| formula | symmetry | case | method | heat of solution of Ga [eV] | heat of solution of Ga at saturation [eV] | change of volume by one atom of Ga [Å³] |
|---|---|---|---|---|---|---|
| Co7Fe | Fm-3m | Ga at infinite dilution | r2SCAN | -0.38 | 0.24 | 1.5 |
| cubic Laves phase Cr2Ti | - | Ga at infinite dilution | PBEsol | -0.11 | 0.76 | 3.2 |
| cobalt digermanide | Cmce | Ga at infinite dilution | r2SCAN | -0.21 | -0.01 | -0.3 |
| Zr4BN3 | Pm-3m | Ga at infinite dilution | r2SCAN | 2.23 | 3.56 | 10.6 |